Calculated properties

Task: estimate the r2SCAN+rVV10 result for the etch step (*Si)2(*SiH)Si(OH) + H2O(g) → (*Si)(*SiH)Si(OH)2 + *SiH (H2O breaking the Si-Si back bond) on silicon (100) surface in the 2×1 reconstruction with one hydrogen atom at each end of every dimer (A<sub>cell</sub> = 1.18 nm²).
Answer: change in the cell's outward dipole (at the transition state, from the surface before the step) 0.28 e Å, Hirshfeld charge of the reacting O atom (at the transition state) -0.15 e, Hirshfeld charge of the reacting H atom (at the transition state) 0.08 e and change in the cell's outward dipole (with the products adsorbed, from the surface before the step) 0.09 e Å

Task: estimate the r2SCAN+rVV10 result for the reaction Si-CH3 + H2O → Si-OH + CH4 of one molecule with one Si-CH3 bond in organosilicate glass (SiCOH) with one methyl group to each Si (modelled as Si22C22O33H66) (at one 1.84 Å bond picked as typical, with the attacked Si bonded to 3 O and 1 C, and the leaving C to 3 H and 1 Si at angles of 109°, 111° and 113° to the bond, in the product) (remark: the glass is a bond-switching model).
Answer: distance from the attacked Si to the molecule's O 1.63 Å